ordered Hf₀.₆Ti₀.₄C in C2/m, Nb_Ti center, 1 in 6 by optB88-vdW (remark: doubtful: it includes the strain energy of another functional's geometry) -> substitution energy 0.22 eV
CsCl-type IrAl, Au_Al center, 1 in 16 by PBEsol -> substitution energy 2.94 eV